DFT results

According to HSE06-D3(BJ)//r²SCAN+rVV10 with a ωB97M-V cluster correction, the etch step (*O)3SiF + HF(g) + NH3(g) → (*O)2SiF2 + *OH + NH3(g) (HF breaking the Si-O back bond, with NH3 as the proton's relay) on amorphous SiO2 with 1.4 free OH per nm² (at the Si that starts bonded to F at 1.58, O at 1.62, O at 1.64 and O at 1.66 Å, whose 1.66 Å bond breaks, 1.45 nm² cell) (remark: r2SCAN+rVV10 missed its lab check on barriers; a barrierless path may exist; a higher saddle may lie on the way; one patch of a glass that a learned potential made; one site of one small amorphous model; the saddle covers only a later part of the step; the saddle covers only part of the step; the surface is metastable, as it has a lower form) has a reverse barrier from the adsorbed products of 0.98 eV.